First-principles data

Within PBEsol ΔSCF on r²SCAN+rVV10 geometries, an F atom (in C4F4; bonded to C; F-C 1.34 Å; one of 2 alike) of reacted hexafluorobutadiene (split into C4F4 (on Hf and O) and 2 × F (on Hf)) on bare monoclinic HfO2(001) (coverage 0.95 per nm²) (remark: its lab check passed, but had no case like this; the surface is metastable, as it has a lower form; other products may be lower) is found to have a F 1s BE (vs. E_vac of the adsorbate-free surface, one-point calibration to experiment) of 692.67 eV.
Within RPBE//rev-vdW-DF2, the reaction SiH3N(CH3)2* → SiH2N(CH3)2* + H* on Si-terminated IrSi(011) (axes b < a < c) precovered with 3.8 PF3 per nm² (in-plane cell area 1.57 nm²) (remark: the layer rearranges into a higher form than its reference, and a lower one may exist; any barrier to entering the layer is left out) is found to have an apparent activation barrier, referenced to the gas-phase reactant of 1.48 eV.
Within HSE06, W_Al in rhombohedral lanthanum aluminium oxide (R-3c, No. 167) is found to have a most positive stable charge state of 3 e.
the reaction Ni(tmeda)(C2H5)Cl* + H* → Ni(tmeda)Cl* + C2H6* on Ni(111) (tmeda: tetramethylethylenediamine) was studied in harmonic transition-state theory on optB88-vdW//rev-vdW-DF2 (remark: the same calculation in rev-vdW-DF2 missed its lab check on barriers; the barrier may be far too high, as the path may not begin at the reactant's lowest pose; only an estimate, as no saddle converged; further bonds break past the saddle), where its log10 of the forward rate constant in s⁻¹ at 200 °C, per site at unit coverages equals 7.0, its log10 of the forward rate constant in s⁻¹ at 300 °C, per site at unit coverages equals 8.1, its log10 of the forward rate constant in s⁻¹ at 400 °C, per site at unit coverages equals 8.9 and its log10 of the reverse rate coefficient in s⁻¹ per surface site at 300 °C, for unit coverages of the reacting species equals -0.7.
an anatase-type TiO2–SnO2 superlattice with (001) stacking (5/1 cation-layer repeat, stress σ = 0, SG I-4m2, ideal anatase axes, a ≤ b) was studied in r²SCAN+rVV10 (remark: this method missed its lab check), where its soft TO mode frequency for E ∥ a equals 114 cm-1, its frequency of the b-polarised soft phonon equals 114 cm-1, its ω_soft (E ∥ c) equals 363 cm-1, its soft-mode share of the a-axis lattice permittivity equals 0.11, its relative contribution of the soft mode to the lattice dielectric constant along b equals 0.11 and its ratio of the soft-mode dielectric strength to the ionic permittivity along c equals 0.49.
Within RPBE on r²SCAN+rVV10 geometries, a short-circuited Ir(110)/ZrO2(100)/Ir(110) capacitor with a tetragonal (P42/nmc) film (single-domain abrupt model, 8 cation planes, clamped to the polar phase's lattice, pseudocubic indices, fourfold axis in-plane along the polar phase's long axis, fcc Ir strained to the film) (remark: not checked against measurements) is found to have an OOP electric field magnitude in the film of 0.4 MV/cm.
antipolar orthorhombic (Pbca) ZrO2 with Sc on 3.12% of the cation sites and Cl on 1.56% of the anion sites (stress-free, one quasi-random Zr31ScO63Cl cell) was studied in r²SCAN (remark: not checked against measurements), where its energy referenced to the polar Pca21 structure equals -10.9 meV per formula unit.
A Ga atom (bonded to 5 O at 1.89 to 2.11 Å) in amorphous In-Ga-Zn oxide (In:Ga:Zn = 1:2:1) (defect-free, quenched sample 8) was studied in r²SCAN (remark: such values missed their lab check; a learned potential made the glass), where its ⁷¹Ga quadrupolar coupling constant C_Q equals -19.0 MHz and its EFG asymmetry parameter η equals 0.71.
La-substituted cubic SrTiO3 (Pm-3m) ([La] = 1.0×10²¹ cm⁻³, 6.25% of Sr sites) (neutral dopants in a periodic supercell, undoped r2SCAN lattice parameters, without SOC) was studied in r²SCAN (remark: the same calculation in HSE06 missed its lab check; forms that distort the whole host were lower), where its E_F − E_V equals 2.546 eV, its optical effective mass of the conduction electrons equals 0.750 m₀ and its Drude plasma frequency equals 1.39 eV.
Within HSE06, Ru on In's site in bixbyite In2O3 (Ia-3) (on the In site with 6 O neighbours at a mean 2.18 Å, net spin 2 μB at charge +1 and 1 μB at charge 0) is found to have a configuration-coordinate difference ΔQ between the q = +1 and q = 0 equilibrium geometries of 1.42 amu^½ Å and a largest shift in atomic position between the relaxed +1 and 0 charge states of 0.13 Å.
An O atom (bonded to 3 In and 1 Zn; 3.85 Å from the defect) at interstitial H (charge -1; as H on metal; nearest metals In at 1.8 Å, In at 2.3 Å, In at 2.5 Å, In at 3.1 Å and In at 3.1 Å) in indium zinc oxide (amorphous, 5 In per 1 Zn) was studied in HSE06 on r²SCAN geometries (remark: such values missed their lab check; a learned potential made the glass; usually not the lowest form at this charge; includes a lasting rearrangement of the glass), where its ¹⁷O quadrupole coupling constant (C_Q) equals -2.50 MHz.
P_i in ruthenia (P42/mnm, No. 136) (p(PH3) = p(H2) = 1 bar, assuming no compound formation) was studied in r²SCAN+rVV10 on rescaled r²SCAN geometries (remark: not checked against measurements; run without spin, though r2SCAN would give the crystal moments; beyond the dilute limit, so only a formal value), where its log₁₀ c_eq (dissolved P atoms per host atom, T = 100 °C) equals 3.8, its log₁₀ c_eq (dissolved P atoms per host atom, T = 400 °C) equals 2.2 and its log₁₀ c_eq (dissolved P atoms per host atom, T = 800 °C) equals 1.5.
Within HSE06, the S_N-Va_Ga complex in wurtzite gallium mononitride (charge +1, spin 3/2, about C3v symmetry, nucleus: N with 3 Ga at 1.93 to 1.94 Å, with the most spin, mean of 3 alike) (remark: the ground state is unsure) is found to have a p-projected spin magnetization within the atom's PAW sphere of 0.546 electrons.
bare 2×2-reconstructed Si(111) containing adatoms and rest atoms, following bromine adsorption to 2.6 × 10¹⁴ cm⁻² (surface area of 1.53 nm² per cell) was studied in r²SCAN+rVV10 (remark: from a provisional projection), where its average back-bond ICOHP to Si before surface modification (bonds that stay intact, surface Si that receives 1 added Br) equals -5.03 eV and its mean ICOHP of remaining silicon–silicon back bonds after the modification at surface Si attached to 1 added Br equals -5.02 eV.
Within r²SCAN, vacancy-assisted W migration in ruthenium monosilicide (Pm-3m, No. 221) (substitutional on the Ru site, paired with V_Ru) is found to have a net Bader charge of the W atom in the transition state of -0.09 e, a local magnetic moment on W in the transition state of 0 Bohr magnetons, a relaxation volume at the saddle point of 3.3 Å^3 and a shortest W–Si separation in the transition-state geometry of 2.37 Å.
Within r²SCAN+rVV10, the band of the antisymmetric Si-O stretch of O bonded to two Si (one mode per cell) at the reacting site before the step O-H* + O-SiH3* → (O)2SiH2* + H2 (earlier: SiH3(NiPr2) binds at O-H and loses NiPr2 as HNiPr2) on amorphous SiO2 with 4.1 OH per nm² (1.5 nm² cell) (remark: such values missed their lab check in r2SCAN+rVV10; one small patch, and a learned potential made the glass) is found to have a ν̃_harm of 1076 cm-1 and a harmonic frequency of the deuterated isotopologue (D replacing H) of 1068 cm-1.
Within HSE06-D3(BJ)//r²SCAN+rVV10, the reaction N2H4 → NHNH2* + H* (dissociative adsorption) on bare monoclinic WO3(001) (1.08 nm² cell) (remark: not checked against measurements; charge probably enters the slab's conduction band, so it's sensitive to the k-mesh and method; its electronic state is in doubt) is found to have a reaction energy with the separated reactants as the zero of energy, to the product of -0.35 eV.
Within PBEsol molecular dynamics, one impact of a neutral 50 eV Ar atom on rearranged form of amorphous Si3N4 with NH2 and NH (incident at 55° from the normal, on a line that passes 1.34 Å from H 2.4 Å below the top and 1.36 Å from N 3.0 Å below the top, slab at 0 K) (remark: not checked against measurements; one trajectory, not a mean; a learned potential made the glass) is found to have a kinetic energy of the scattered Ar of 12.88 eV and a kinetic energy of reflected argon normalised to its impact energy (E/E_0) of 25.8 %.
Within r²SCAN + T-matrix and Boltzmann transport, Ge_Zn in sphalerite zinc monoselenide (with 1 × 10²⁰ cm⁻³ of charge-neutral defects) (remark: this method missed its lab check) is found to have an average inverse relaxation time for phonon-defect scattering at 0.5 THz of 0.92 ns⁻¹, an average inverse relaxation time for phonon-defect scattering at 1 THz of 110 ns⁻¹, an average inverse relaxation time for phonon-defect scattering at 1.5 THz of 75 ns⁻¹, an average inverse relaxation time for phonon-defect scattering at 2 THz of 48 ns⁻¹ and an average inverse relaxation time for phonon-defect scattering at 3 THz of 27 ns⁻¹.
Hf(NH)F3(ad) → Hf(HF)NF2(ad) on HfN(100) (Hf/N-terminated) was studied in rev-vdW-DF2 (remark: this method puts whole depositions too far uphill), where its reaction energy for separately adsorbed reactants and products equals 2.98 eV.
gaseous AlF(OH)2 (name: fluorodihydroxoaluminium) was studied in binary-encounter-Bethe (BEB) theory on Hartree-Fock orbitals with an ωB97M-V threshold (remark: this method missed its lab check), where its maximum total electron-impact ionization cross section equals 6.58 Å².
A Ga atom (neighbours O at 1.83, 1.85 and 1.85 Å; nearest metal Ga at 2.81 Å; 3.41 Å from the defect) with the most spin in its sphere at an O vacancy holding one H (charge 0; as H on metal; the missing O was bonded to 2 Ga and 1 Zn; nearest metals Ga at 1.6 Å, Zn at 1.8 Å, Ga at 3.0 Å, Zn at 3.3 Å and Ga at 3.4 Å) in gallium zinc oxide (amorphous, 2 Ga per 1 Zn) was studied in HSE06 on r²SCAN geometries (remark: a learned potential made the glass; this form is never the stable one in HSE06), where its s contribution to the local spin moment in the PAW sphere equals 0.076 electrons, its p-projected spin density integrated over the atomic PAW sphere equals 0.096 electrons and its d contribution to the atomic spin moment inside the PAW sphere equals 0.015 electrons.
Within PBE0-D3(BJ)/SMD//B3LYP-D4, the aqueous cleavage of the Si-O bond of Si(OSiH3)2(O⁻)-OSiH3 (a cluster model of SiO2 in an alkali) by F⁻ (3 further explicit waters, etchant at 1 mol/L, associative path) (remark: this method missed its lab check; a structure keeps a stray imaginary mode; continuum solvation is poor at so high a charge) is found to have a free energy of activation ΔG_act (25 °C, max. rise from reactants or any prior minimum) of 80.6 kJ/mol and a decadic logarithm of the Eyring–Polanyi rate per bond in s⁻¹ at 25 °C with etchant at 1 mol dm⁻³ of -1.3.
Within PBEsol on HSE06 geometries, the N_O-Zr_La complex in A-lanthanum sesquioxide (charge +1, spin 1/2, on the O site with 6 La at a mean 2.73 Å, about C1 symmetry, nucleus: O with 4 La at 2.36 to 2.50 Å, 4.87 Å from the atom with the most spin) (remark: this charge is never the stable one) is found to have an isotropic part of the ¹⁷O hyperfine tensor of -4.36 MHz, a ¹⁷O anisotropic HFCC A_aniso (A∥ = A_iso + 2A_aniso) of -3.27 MHz, a C_Q(¹⁷O) of -0.69 MHz and a Voronoi atomic spin population ρ of 0.021 electrons.